{"formula": "orthorhombic antiperovskite Ba₃SiO", "xc": "HSE06", "calculated smallest direct gap [eV]": 0.70, "volumetric mass density [g/cm³]": 4.92, "decomposition energy ΔE_d (compound minus competing phases) [meV atom⁻¹]": -3}
{"formula": "GeSeS", "sg": "I2₁2₁2₁", "lab value": "GeSeS (α): density 4 g/cm³", "xc": "HSE06", "calculated smallest direct gap [eV]": 3.05, "volumetric mass density [g/cm³]": 3.81}